First-principles data

hydrolysis of the Ge–Si bond in the SiGe cluster model GeF₃-SiH₃ by H2O in aqueous solution, microsolvated by 3 additional waters, in pure water, associative channel / ωB97M-V/C-PCM//B3LYP-D4 (remark: this method missed its lab check; no saddle was found, so a constrained structure stands in for it) / G(TS1) − G(separated reactants) for Ge–O formation at 25 °C 15.9 kJ mol⁻¹
HfF4(100), reaction HfH* + F* + H2(g) → HfH2* + HF(g) at a top Hf atom (originally bonded to 6 F), 1.52 nm² cell / ωB97M-V//r²SCAN+rVV10 (remark: not checked against measurements) / reaction energy of ligand uptake 2.03 eV
F-precovered Mo(110) (10.7 F per nm²) with adsorbed CH₃CH₂OH, slab area 1.12 × 10⁻¹⁴ cm² per cell / rev-vdW-DF2 (remark: the layer has a lower arrangement that the search missed) / d(O_ads–Mo_surf), shortest 2.29 angstrom / adsorbate C–H bond length 1.10 angstrom / d(C–C) in the adsorbate 1.51 angstrom / adsorbate C–O bond length 1.49 angstrom / adsorbate O–H bond length 1.00 angstrom
Ir (Fm3̄m, no. 225), open ledge with line direction [112̄] on the (111)-oriented surface, one atomic layer in height, derived from (465) without reconstruction, steps separated by terraces of width 13.6 Å / r²SCAN+rVV10 on rescaled PBEsol geometries (remark: such dipoles came out smaller than the few measured ones) / step dipole per period along the edge (positive values lower the work function) 0.382 D
the Cu adatom on Al/Cu-terminated C2/m CuAl(100), ideal cut, lowest-energy termination, cell with β = 125° / r²SCAN (remark: not checked against measurements; a lower form of the defect may exist; this ideal face wouldn't be stable in equilibrium) / Vineyard hopping prefactor ν, [01̄0] direction 1.9 THz / TS imaginary frequency, magnitude, [01̄0] direction 0.4 THz
amorphous InGaZnO4 of low density (4.75 g/cm³), O atom (bonded to 2 In and 2 Ga; 2.95 Å from the defect) at an O vacancy holding one H (charge +1; as H on metal; the missing O was bonded to 3 In; nearest metals In at 1.9 Å, In at 2.1 Å, In at 2.1 Å, Zn at 3.2 Å and Zn at 3.4 Å) / LAK on r²SCAN geometries (remark: such values missed their lab check; a learned potential made the glass) / NQCC C_Q for ¹⁷O 1.84 MHz
reaction Rh(OH)₃(g) + e⁻ → Rh(OH)₂⁺(g) + OH(g) + 2e⁻ / ωB97M-V//ωB97X-D3(BJ) (remark: not checked against measurements; a ground state's spin is unsure) / 0 K thermochemical threshold energy 11.69 eV
Li2La2Ge3 (Cmcm), r2SCAN structure, axes a < c < b / PBEsol / ballistic conductance per unit area across the (001) plane 0.127 ×10¹⁵ S/m² / ballistic conductance per unit area across the (100) plane 0.128 ×10¹⁵ S/m² / ballistic conductance per unit area across the (010) plane 0.0678 ×10¹⁵ S/m² / ballistic conductance per unit area across the (110) plane 0.127 ×10¹⁵ S/m² / ballistic conductance per unit area across the (101) plane 0.129 ×10¹⁵ S/m² / ballistic conductance per unit area across the (011) plane 0.122 ×10¹⁵ S/m²
F⁻-mediated splitting of Si(CH₃)₂(NH₂)-NHSiH₃ (SiCN model cluster) at its Si–N bond under aqueous conditions, 3 added explicit waters, c(etchant) = 1 mol/L, along the associative path / ωB97M-V/SMD//B3LYP-D4 (remark: this method missed its lab check; ωB97M-V's Si-N barriers are far below those from measured etch rates) / overall free-energy barrier ΔG‡ (25 °C, largest climb from the reactants or any earlier minimum) 97.5 kJ mol⁻¹ / log10 k (Eyring, per bond, k in s⁻¹, 25 °C, 1 M etchant) -4.3 / log10 k_Eyring (second order, per bond, k in L mol⁻¹ s⁻¹, dilute limit, 25 °C) -4.3
alpha-Ga₂O₃ (R3̄c, no. 167), Ga-site Nb / HSE06 (remark: a further charge may be stable) / most positive thermodynamically stable charge state 2 e / lowest value of q among the stable charge states 0.00 e
Nb + Re system (two neutral atoms in free space), lowest electronic state found, unrestricted calculation / scalar-relativistic r²SCAN / difference between the numbers of majority- and minority-spin electrons at 0.35 Å 0.00 / difference between the numbers of majority- and minority-spin electrons at 0.4 Å 2 / difference between the numbers of majority- and minority-spin electrons at 0.45 Å 2 / difference between the numbers of majority- and minority-spin electrons at 0.5 Å 2 / difference between the numbers of majority- and minority-spin electrons at 0.6 Å 2 / difference between the numbers of majority- and minority-spin electrons at 0.7 Å 2
V_O with added F near the a-HfO₂/a-InGaZn₄O₇ interface, in the amorphous HfO₂, 0.2 Å away from interface 1 / r²SCAN (remark: one site in one model; the defect moves or rebonds away from this site; a lower structure may be missing; not checked against measurements) / E_b (positive if bound) vs. interstitial F 4.1 Å into amorphous HfO₂, E_F at the valence band maximum of amorphous InGaZn₄O₇ -1.84 eV / E_B, positive when bound, relative to interstitial F 4.1 Å deep in amorphous HfO₂, E_F at the centre of the amorphous InGaZn₄O₇ gap -0.70 eV / binding energy of F relative to interstitial F at 4.1 Å into the amorphous HfO₂, positive for bound, E_F at the a-InGaZn₄O₇ CBM -0.70 eV
aqueous cleavage of the Si-Si bond of SiH(OSiH3)2-SiH3 (a cluster model of silicon's native oxide) by F⁻, 3 added explicit waters, c(etchant) = 1 mol/L, along the associative path / DLPNO-CCSD(T)/CBS//B3LYP-D4 plus ωB97M-V/SMD solvation (remark: this method missed its lab check; no saddle was found, so a constrained structure stands in for it) / ΔG_TS2 (Si-Si breaking, T = 25 °C, relative to the free reactants) 56.2 kJ mol⁻¹
Ga₂O₃ etching by aqueous HF₂⁻ plus NH₄⁺ (cluster Ga(OH)₂(H₂O)-OGa(OH)₂(H₂O), Ga-O bond broken), 3 extra explicit H2O, [preassociated etchant] = 1 M, via initial coordination of the entering group to the metal / LC-ωPBE-D3(BJ)/SMD//B3LYP-D4 (remark: this method missed its lab check; includes the metal's uptake of water; the metal may hold too few waters; forms with a further bridge, which can be much lower, were left out) / reactant-complex free energy at 25 °C, referenced to the free reactants -10.6 kJ mol⁻¹ / G(TS1) − G(separated reactants) for Ga–F formation at 25 °C 14.6 kJ mol⁻¹ / Gibbs free energy of the first intermediate (bond intact, new non-water ligand on the metal) relative to the separated reactants at 25 °C -14.2 kJ mol⁻¹ / ΔG(separated reactants → transition state 2) for forming the Ga–F bond at 25 °C 4.6 kJ mol⁻¹ / Gibbs free energy of the second intermediate (bond intact, new non-water ligand on the metal) relative to the separated reactants at 25 °C -34.3 kJ mol⁻¹ / ΔG(separated reactants → Ga-O cleavage TS3) at 25 °C -8.2 kJ mol⁻¹
AlMe2Cl adsorbed on β-Si3N4(0001) with 6.0 Si-H and 6.0 NH per nm², molecular adsorption, coverage 0.67 nm⁻² / rev-vdW-DF2//r²SCAN+rVV10 (remark: not checked against measurements; counts from the monomer, though the vapour can be largely dimers) / E_slab+ads − E_slab − E_ads,free -1.02 eV
tetragonal (P42/nmc) phase of HfO₂ doped with Mg on 3.12% of cation sites, with 1.56% of the O sites vacant for charge compensation, film constrained in plane to the (111) net of the polar phase, biaxially strained by +2%, own lowest-energy orientation, alloy modeled by one Hf₃₁MgO₆₃ SQS / r²SCAN+rVV10 (remark: not checked against measurements; the tetragonal cell is distorted, and is tetragonal only on average) / minimum pseudocubic lattice parameter 5.076 angstrom / median of the three pseudocubic lattice parameters 5.086 angstrom / maximum pseudocubic lattice parameter 5.215 angstrom
bare α-Al2O3(0001), C atom (in C5H7O2; bonded to H and 2 C) of reacted acetylacetone (enol) (split into C5H7O2 (on Al) and H (on O)), coverage 0.73 per nm² / r²SCAN+rVV10 (remark: other products may be lower) / d(C–H) 1.08 angstrom / shortest C–C bond length 1.40 angstrom / C-C bond length (max) 1.41 angstrom / vertical position with respect to the top non-H surface atom prior to adsorption 3.1 angstrom
cation-codoped polar orthorhombic ZrO₂ containing Al (6.25% of cation sites) and Ta (6.25% of cation sites), (001) film, in-plane biaxial strain -2%, a single quasi-random Zr₂₈Al₂Ta₂O₆₄ configuration / HSE06 on r²SCAN+rVV10 geometries (remark: not checked against measurements) / calculated band gap E_g (counting any defect levels) 5.25 eV
wurtzite polymorph of AlN, (0001) epitaxial film, in-plane biaxial strain 0% / HSE06 on r²SCAN+rVV10 geometries (remark: this method missed its lab check) / calculated band gap E_g 5.63 eV
SrHgPb (P6₃mc, no. 186), r2SCAN-relaxed structure / r²SCAN+SOC / ρ₀λ product along a (constant mean free path approximation) 75.9 ×10⁻¹⁶ Ω m² / (ρ₀λ)_c, constant mean free path 99.3 ×10⁻¹⁶ Ω m² / ratio λ/⟨σ⟩ of mean free path to direction-averaged conductivity (constant λ) 82.4 ×10⁻¹⁶ Ω m²
single Cl-for-O substitution in an amorphous oxide with cation composition In:Ga:Zn = 1:1:2, mean across sites, E_F at CBM, reservoirs ½Cl₂ and ½O₂ / HSE06 (relaxed in HSE06) (remark: a learned potential made the glass; not checked against measurements) / defect formation energy, q = +1 1.70 eV
gas-phase EI fragmentation PH₂(NCO) + e⁻ → [PH(NCO)]⁺ + H + 2e⁻ / ωB97M-V//ωB97X-D3(BJ) (remark: not checked against measurements) / 0 K thermochemical threshold energy 11.67 eV
Pt(111)/amorphous ZrO₂/Pt(111) MIM structure, at interface 2 / PBEsol (remark: one small model of the interface; the same calculation in HSE06 failed its lab check) / electron barrier height Φ_B,n at the electrode/oxide interface 2.27 eV
gas-phase reaction SnMe2(OMe)2 → SnMe(OMe)2 + Me / r²SCAN-D4//PBE0-D3(BJ) / DH_298 (bond dissociation enthalpy) 251.5 kJ mol⁻¹